crystal; system; functional; remark; result
clean (0001) surface of ruthenium; "reaction HfCp(NMe2)3 → C11H22HfN3* + H* (by C-H scission; HfCp(NMe2)3 = (cyclopentadienyl)tris(dimethylamido)hafnium) at a full inhibitor layer of HCOOH (bound by HCOOH → CHO2* + ½ H2; 7.6 per nm²), less one molecule per cell,, 1.57 nm² surface unit cell"; rev-vdW-DF2//r²SCAN+rVV10; "not checked against measurements; a product has no bond to the surface, and might desorb; the inhibitors move aside, over an unknown barrier"; ΔE_rxn (separated reactants → adsorbed products) -0.01 eV
reaction step from Al(CH3)3* and MoO2Br2* to Al(CH3)3Br* and MoO2Br* on the Mo(111) facet; -; RPBE//rev-vdW-DF2; this method puts whole depositions too far uphill; reaction energy with each species adsorbed separately 1.03 eV